Simulation summary

Hf4CAs (I41md)
functional: DFT (LDA)
remark: doubtful: it includes the strain energy of another functional's geometry
heat of formation: -0.50 eV atom⁻¹

CdZnSSe (P2/m)
functional: DFT-r2SCAN
mean density of states in a window of roughly ±0.2 eV centred on EF: 0.192 states/eV per atom

BaGeHgSr (P4₂/mmc, No. 131)
functional: DFT-r2SCAN
mean atomic volume: 32.2 Å^3/atom

CoNi₂PdSi₄ (Pm, No. 6), (001) plane strained biaxially by +3%
functional: DFT (LDA)
mean density of states in a window of roughly ±0.2 eV centred on EF: 0.288 states/eV per atom

C₂FeGaMn₆ (Fm3̄m, No. 225)
functional: DFT-PBEsol
remark: doubtful
mean atomic volume: 10.9 Å^3/atom

CMo₃NRu (Imm2, No. 44), -0.5% [100] uniaxial strain
functional: DFT-PBEsol
remark: doubtful: the average over energy may be far from the value at the Fermi level itself, and can even change the other way
mean density of states in a window of roughly ±0.2 eV centred on EF: 0.650 states/eV per atom

Ag₃CoTi₄ (P4/mmm, No. 123)
functional: DFT-r2SCAN
density ρ: 7.362 g cm⁻³
nearest-neighbor distance averaged over all atoms: 2.769 Å
a-axis lattice constant: 2.912 Å
cell parameter along the c axis: 15.27 Å
Ag-site bond length averaged over the 14 nearest neighbours: 3.045 Å

MgIrRhAl (F-43m)
functional: SOGGA
mean density of states in a window of roughly ±0.2 eV centred on EF: 0.263 states/eV per atom
average vF: 9.379 10⁵ m/s
Voigt–Reuss–Hill shear modulus: 111.2 GPa
Young's modulus (Voigt–Reuss–Hill average): 280.1 GPa
stiffness matrix element C11: 326.3 GPa
stiffness matrix element C12: 127.2 GPa

MgPb₂Se₃ (Immm, No. 71), (001) plane strained biaxially by +1%
functional: DD-r2SCANH
calculated minimum vertical band gap: 1.747 eV

Fe₃Sn₂ (R3̄m, No. 166)
functional: MACE-MPA-0 (machine-learned potential)
heat of formation: 0.01 eV atom⁻¹

Al₂Cu₃Zn (Imma, No. 74), (001) plane strained biaxially by -1.2%
functional: WC
mean density of states in a window of roughly ±0.4 eV centred on EF: 0.180 states/eV per atom

PtSSe₃Ta (P3m1, No. 156)
functional: rVV10
bulk modulus B: 43 GPa